Simulation summary

Q: What does rev-vdW-DF2 give for atomic O adsorbed on Ru(0001) precovered with 1.9 acac per nm² (1.59 nm² cell, acac: acetylacetonate)?
A: The net Bader charge of the adsorbate is -0.88 e, the ΔWF on adsorption is 0.08 eV and the highest harmonic wavenumber of the adsorbate is 459 cm-1.

Q: What does r²SCAN+rVV10 give for pyridine adsorbed on α-cristobalite SiO2(101) with 4.9 F per nm² (coverage 0.61 per nm², intact)?
A: The net Bader charge of the adsorbate is 0.08 e and the ΔE_vac on adsorption is -1.04 eV.